## a-InGaZnO<sub>4</sub> obtained at a quenching rate of 3 K ps⁻¹, O atom (bonded to 1 In and 2 Ga; 2.98 Å from the defect) at an O vacancy (charge +2; the missing O was bonded to 1 In, 1 Ga and 2 Zn; nearest metals Zn at 2.1 Å, In at 2.2 Å, Zn at 2.3 Å, Ga at 2.6 Å and Ga at 3.6 Å)
r²SCAN results
remark: not checked against measurements; a learned potential made the glass; includes a lasting rearrangement of the glass; without the cell's charged background, about 0.2 eV higher per unit of positive charge; with the core hole its sign may differ
initial-state oxygen 1s core-electron binding energy minus its mean value in the film without defects: 0.50 eV
O 1s BE shift (initial state only, same atom, defective minus pristine): -0.08 eV

## 2H-Se<sub>2</sub>W, selenium divacancy (V<sub>Se</sub>–V<sub>Se</sub>), 2H, expt. lattice, 0 charge state
r²SCAN results
remark: such values missed their lab check, which had only other elements
initial-state chemical shift of the W 4f binding energy with respect to the defect-free host, averaged over 3 atoms located 1.6 Å from the center of the defect: 0.02 eV
initial-state chemical shift of the Se 3d binding energy with respect to the defect-free host, averaged over 2 atoms located 3.5 Å from the center of the defect: 0.11 eV
initial-state chemical shift of the Se 3d binding energy with respect to the defect-free host, averaged over 10 atoms located 3.6 Å from the center of the defect: 0.11 eV
Se 3d XPS binding energy shift from the pristine host (initial-state approximation, one atom 5.2 Å away from the defect center): -0.02 eV

## amorphous Al<sub>2</sub>O<sub>3</sub> surface with OH at an areal density of 7.2 nm⁻², Cl atom (in C3H7Cl2Si; bonded to Si; one of 2 alike) of reacted Si(nPr)Cl3 (split into C3H7Cl2Si (on O) and Cl (with no bond to the surface)), adsorbed at a surface density of 0.90 × 10¹⁴ per cm²
r²SCAN ΔSCF on r²SCAN+rVV10 geometries results
remark: not checked against measurements; one small patch, and a learned potential made the glass; the surface is metastable, as it has a lower form; other products may be lower
core-level Cl 2p3/2 binding-energy shift (relative to Cl bonded to Si in gaseous Si(nPr)Cl3): -0.85 eV
initial-state part of the Cl 2p3/2 shift (relative to Cl bonded to Si in gaseous Si(nPr)Cl3): -0.04 eV
final-state (screening) part of the Cl 2p3/2 shift (relative to Cl bonded to Si in gaseous Si(nPr)Cl3): -0.81 eV

## Ga<sub>2</sub>O<sub>3</sub> (amorphous), O atom (bonded to 3 Ga at 1.84 to 1.91 Å), undefected host, quenched structure no. 4
HSE06 on r²SCAN geometries results
remark: such values missed their lab check; a learned potential made the glass
¹⁷O NMR quadrupolar coupling parameter C_Q: 7.33 MHz

## one Mo atom on a free-standing pristine HfS<sub>2</sub> monolayer with the octahedral 1T structure
r²SCAN+rVV10 results
remark: not checked against measurements
ΔE‡ for passage through the sheet, relative to the landing site: 2.85 eV

## Pd5CdP [P4/mmm], r2SCAN structure
PBEsol + Boltzmann transport with a constant mean free path results
remark: the same calculation in r2SCAN missed its lab check; the mean Hall coefficient's sign depends on the scattering that is assumed
normal Hall coefficient at 295 K (low field along a, negative for n-type conduction): 3.25 ×10⁻¹⁰ m³/C
295 K low-field ordinary Hall coefficient (B along c, electrons negative, holes positive): 0.133 ×10⁻¹⁰ m³/C
ordinary ⟨R<sub>H</sub>⟩ (295 K, B → 0, orientation average): 2.21 ×10⁻¹⁰ m³/C

## w-GaN:B with B at 25% of cation sites, 0 GPa, one Ga<sub>36</sub>B<sub>12</sub>N<sub>48</sub> quasirandom supercell, spatially uniform +P to −P switching through P6_3/mmc
r²SCAN results
remark: not checked against measurements
ΔE<sub>sw</sub> (switching barrier): 332.4 meV per formula unit
energy offset of the reversed-polarization state from the starting state, without dopant migration: -0.7 meV per formula unit

## isolated slab with 7 metal-atom layers built from bulk ferroelectric Pca21 ZrO<sub>2</sub> in the (110) orientation, polar along c, both faces bare
one-shot HSE06 on r²SCAN+rVV10 orbitals and geometries results
remark: not checked against measurements; the k-mesh can miss a band edge
bulk-based electron affinity of the surface with the higher vacuum level: 1.39 eV
depth of the bulk conduction band minimum below vacuum on the lower-vacuum-level side: 1.24 eV

## α-quartz SiO2 [P3221], F on O's site, charge -1, C1 symmetry
PBEsol at r²SCAN's lattice results
F-Si bond distance at the defect site: 1.716 Å

## one W atom on free-standing monolayer 1H-MoS2 with Nb in place of one Mo
RPBE on r²SCAN+rVV10 geometries results
remark: not checked against measurements; the path crosses beside the opening; assumes that the spin changes freely; a lower state that displaces an atom of the sheet isn't counted
permeation barrier across the sheet, referenced to the lowest-energy site: 2.59 eV

## non-crystalline silicon oxycarbide containing 9 atom % C but no H (simulation cell Si<sub>42</sub>C<sub>10</sub>O<sub>64</sub>), reaction Si-C + H2 → Si-H + H-C of one molecule with one Si-C bond, at one 1.98 Å bond picked for a low transition state and for a low product, with the attacked Si bonded to 3 O and 1 C, and the leaving C to 4 Si at angles of 108°, 108° and 120° to the bond
transition-state theory on r²SCAN+rVV10 results
remark: not checked against measurements; the glass is a bond-switching model; other bonds change too; no tunnelling or back reaction
log10 of the pre-exponential factor in s⁻¹ at 900 °C, including the zero-point contribution: 9.7

## P42/nmc-phase Hf<sub>0.5</sub>Zr<sub>0.5</sub>O<sub>2</sub> with 6.25% Ge cation substitution and uncompensated vacancies on 1.56% of the O sites, zero pressure, one Hf<sub>15</sub>Zr<sub>15</sub>Ge<sub>2</sub>O<sub>63</sub> SQS
r²SCAN results
remark: not checked against measurements; the tetragonal cell is distorted, and is tetragonal only on average
direction-averaged optical permittivity: 4.90

## wurtzite AlN:Si with 18.8% cation-site substitution and 6.25% of cation sites vacant for charge compensation, unstressed single-domain crystal, disorder represented by a single Al<sub>36</sub>Si<sub>9</sub>N<sub>48</sub> quasirandom cell
r²SCAN results
remark: the same calculation in r2SCAN+rVV10 missed its lab check
piezoelectric strain coefficient d<sub>33</sub>: 5.3 pm/V
piezoelectric strain coefficient d<sub>31</sub>: -2.2 pm/V
piezoelectric strain coefficient d<sub>15</sub>: -2.5 pm/V
thin-film piezoelectric coefficient d33,f along c, substrate-clamped: 4.15 pm/V

## one molybdenum atom incorporated on the ruthenium sublattice of RuAl at 1.3 Å below the aluminum-terminated (100) face
r²SCAN+rVV10 on rescaled rev-vdW-DF2 geometries results
remark: the same calculation in rev-vdW-DF2 missed its lab check on pure metals
Mo-for-Ru substitution energy vs. solid molybdenum and ruthenium: 1.93 eV
segregation energy E<sub>seg</sub> with respect to the same type of site at a depth of 4.3 Å (negative if this site is favoured): 0.81 eV

## bare W(110), reaction Hacac → C5H7O2* + H* (by C-H scission; Hacac = acetylacetone (enol)), 1.13 nm² cell
r²SCAN+rVV10 results
remark: this method missed its lab check on barriers
E<sub>a</sub> from the adsorbed state: 0.19 eV
energy of the transition state with respect to the separated reactants: -2.93 eV

## F-terminated m-HfO<sub>2</sub>(-111) (18.3 F nm⁻²), C atom (bonded to 2 H, O and C) of intact adsorbed EtOH, adsorbed at a surface density of 0.76 × 10¹⁴ per cm²
PBEsol ΔSCF on r²SCAN+rVV10 geometries results
remark: not checked against measurements; the surface is metastable, as it has a lower form; a bond of the surface opens
core-level C 1s binding-energy shift (relative to C bonded to 2 H, O and C in gaseous EtOH): 0.43 eV